When TiHf2NbO8 (Cmmm) is calculated with r2SCAN, the magnetic moment is 0.08 μB/atom. When MnUBa2S2O4 (I4/mmm, tetragonal) is calculated with optB88-vdW+U, the magnetic moment is 0.50 μB/atom. We ran HSE06 on the (11-20) NiCo2Ir surface (P-6m2, hexagonal) (5.2 Å film) and found that its magnetic moment is 1.54 μB/atom. When a film with its surfaces parallel to the (100) planes of NiRb3O2 (about 9 Å thick, with Na for the outermost Rb) is calculated with HISS, the magnetic moment is 0.17 μB/atom. We ran HSE06 on the (101) Al2Rh3Fe surface (P4/mmm, tetragonal) (5.6 Å film) and found that its magnetic moment is 0.76 μB/atom. We ran r2SCAN on the (11-20) CrMgF6 surface (P312, trigonal) (4.8 Å film) and found that its magnetic moment is 0.25 μB/atom. We ran PBEsol on Co3Ta (I4/mmm, tetragonal) and found that its magnetic moment is 0.50 μB/atom. We ran PBEsol on ZnNi4O5 (C2/m, monoclinic) (remark: not the ground state; doubtful) and found that its magnetic moment is 0.69 μB/atom. We ran r²SCAN+rVV10 on the (100) AlZnFe2 surface (I-4m2, tetragonal) (5.4 Å film) and found that its magnetic moment is 1.28 μB/atom. When the (110) V3SrO8 surface (C2/m, monoclinic) (4.7 Å film) is calculated with HSE06, the magnetic moment is 0.08 μB/atom. We ran PBEsol on the (110) Cu5Ni4 surface (I4/mmm, tetragonal) (10.5 Å film) and found that its magnetic moment is 0.12 μB/atom. When the (100) surface of YFe2Ge2 (I4/mmm) (7.9 Å film) is calculated with optB88-vdW, the magnetic moment is 0.56 μB/atom. We ran r2SCAN on the (110) Ni3Co4Ru surface (Pmm2, orthorhombic) (6.1 Å film) and found that its magnetic moment is 1.45 μB/atom. When the (10-11) Cr7Mo6 surface (R-3m, rhombohedral) (4.1 Å film) is calculated with mBEEF (remark: doubtful), the magnetic moment is 0.88 μB/atom. We ran PBEsol+SOC on HoOH (F-43m) and found that its magnetic moment is 1.29 μB/atom. When the (100) iron platinum surface (C2/m, monoclinic) (8.6 Å film) is calculated with PBEsol, the magnetic moment is 1.67 μB/atom. We ran HSE06 on NiCo4 (Immm, orthorhombic) (remark: doubtful: the cells may be in different spin or electronic states, so their differences needn't come from the stated change) and found that its magnetic moment is 1.68 μB/atom. We ran LDA on the (10-10) surface of CeAgPb (P63mc) (4.2 Å film) and found that its magnetic moment is 0.33 μB/atom. When the (010) CrNbTe5 surface (P2_1/m, monoclinic) (7.6 Å film) is calculated with HSE06, the magnetic moment is 0.36 μB/atom. When Cu4MnS5 (I-4, tetragonal) is calculated with PBEsol, the magnetic moment is 0.10 μB/atom. We ran rVV10 on an isolated sheet of Sn2MoHfSe8 (C2/m, monoclinic) (1 layer) (remark: not the ground state) and found that its magnetic moment is 0.13 μB/atom. When Al3CrLa3Ge2 (P-62m, hexagonal) is calculated with r²SCAN+rVV10, the magnetic moment is 0.32 μB/atom. When the (100) MnBaP surface (P4/nmm, tetragonal) (5.7 Å film) is calculated with HSE03, the magnetic moment is 1.09 μB/atom. When SnFe5 (C2/m, monoclinic) is calculated with PBEsol, the magnetic moment is 1.91 μB/atom. When the (10-10) CrLiRb2I6 surface (P-3m1, trigonal) (6.8 Å film) is calculated with r²SCAN+rVV10, the magnetic moment is 0.30 μB/atom. We ran MVS on Cd2AgCe (Fm-3m, cubic) and found that its magnetic moment is 0.20 μB/atom. We ran PBEsol on FeScSi (P-62m, hexagonal) and found that its magnetic moment is 0.07 μB/atom. We ran optB86b-vdW+SOC on MgFe2MnN (P4/mmm, tetragonal) and found that its magnetic moment is 1.35 μB/atom. We ran HISS on the (100) MnCd4S4Se surface (I-4, tetragonal) (4.6 Å film) and found that its magnetic moment is 0.50 μB/atom. We ran rVV10 on a sheet of V2Pt3S3Se7 (Cm) (1 layer) and found that its magnetic moment is 0.13 μB/atom. We ran HSE06 on the (100) Pt2CoFe surface (I4/mmm, tetragonal) (9.4 Å film) and found that its magnetic moment is 1.61 μB/atom. We ran r²SCAN+rVV10 on PtPd4Mn (C2/m, monoclinic) (remark: not the ground state) and found that its magnetic moment is 0.92 μB/atom.